Within DFT (r2SCAN), Ti6TeS (space group Pm) is found to have a calculated density of 5.531 g/cc, a mean nearest-neighbour distance of 2.553 angstrom, a lattice parameter a of 7.079 angstrom, a lattice parameter b of 8.052 angstrom, a cell parameter along the c axis of 7.080 angstrom and a lattice parameter β (conventional cell) of 94.23 °.

Within DFT (r2SCAN), CuS (space group P63/mmc, hexagonal) is found to have a calculated density of 5.409 g/cc, a mean nearest-neighbour distance of 2.452 angstrom, a lattice parameter a of 3.553 angstrom, a cell parameter along the c axis of 5.369 angstrom and a min. NN distance for Cu of 2.452 angstrom. As measured, CuS (covellite, P63/mmc) has a density of 4.6 g/cm³.

Within DFT (r2SCAN), In6BAs7 (space group R3m) is found to have a calculated density of 5.476 g/cc, a mean nearest-neighbour distance of 2.525 angstrom, a lattice parameter a of 4.213 angstrom, a cell parameter along the c axis of 72.44 angstrom and a mean distance d_avg of the 4 nearest atoms from the In site of 2.616 angstrom.

Mg2LuSbO6 (space group C2/m, monoclinic) was studied in DFT (r2SCAN), where its calculated density equals 6.228 g/cc, its mean nearest-neighbour distance equals 1.998 angstrom, its lattice parameter a equals 9.463 angstrom, its lattice parameter b equals 5.665 angstrom, its cell parameter along the c axis equals 5.260 angstrom and its lattice parameter β (conventional cell) equals 123.4 °.